compound	space group	system	functional	remark	result
GaAl3PAs3	Amm2, no. 38	Pb_Al defect (next to 4 As), 1 in 18	r²SCAN	-	lattice constant a 4.005 Å; lattice constant b 7.996 Å; lattice constant c 11.31 Å; mean distance from the doped site to its 4 nearest neighbours 2.723 Å; change in volume per atom 1.813 %
GaB3N3P(11-20) slab	P3m1, no. 156	5.8 Å film	r2SCAN+rVV10	-	surface energy -0.56 J/m²
MgV2O4	I41/amd, no. 141	Mn_V defect, 1 in 8	PBEsol	not the ground state	density of states within about 0.4 eV of the Fermi level 0.625 states/eV per atom; spin polarisation near the Fermi level 72.36 %; net spin moment of the cell 17.21 μB; largest spin moment on one atom 3.647 μB
AgZn5	P-62m, no. 189	B_i (q = 0) defect, 36-atom cell	HSE06	-	density of states within about 0.4 eV of the Fermi level 0.174 states/eV per atom
Sc2Pd2Pb	P4/mbm, no. 127	-	HSE06	-	density of states within about 0.4 eV of the Fermi level 0.384 states/eV per atom
FeCuBi2O6	R3, no. 146	-	TASK	not the ground state; doubtful	largest spin moment on one atom 3.894 μB
MgPt2Al	P4/mmm, no. 123	-	r²SCAN	-	lattice constant a 2.906 Å; lattice constant c 7.092 Å
ScRh2Si	I4/mmm, no. 139	-	SCAN+rVV10	-	density of states within about 0.4 eV of the Fermi level 0.287 states/eV per atom
ScAuAg	P4/nmm	-	PBEsol	-	lowest optical phonon at the zone centre (negative if imaginary) 77.91 cm⁻¹
Sc3Rh	Pnma, no. 62	-	PBEsol	-	formation energy -0.52 eV per atom
scandium(III) telluride (Sc2Te3)	Immm, no. 71	(010) surface, 11.5 Å film	r2SCAN+SOC	doubtful: it includes the strain energy of another functional's geometry	surface energy 0.28 J/m²
NbSeO5	P1	Sc substituting for Nb (6-fold site), 1 in 4	HSE06	-	computed widest gap near the Fermi level 4.131 eV; computed gap between filled and empty levels 4.131 eV
Na2LiCoH6	Fm-3m	-	PBEsol	-	bulk modulus 44 GPa
K2HfH4F2	Amm2, no. 38	-	SevenNet-l3i5 (machine-learned potential)	-	elastic Debye temperature 284.1 K
La2Cu2GeSn	P-6m2, no. 187	Sb_Ge defect, 1 in 4	r2SCAN+SOC	-	density of states within about 0.4 eV of the Fermi level 0.553 states/eV per atom
Cu3AsS4	P-43m, no. 215	Si_As defect, 1 in 4	r²SCAN	-	substitution energy -2.02 eV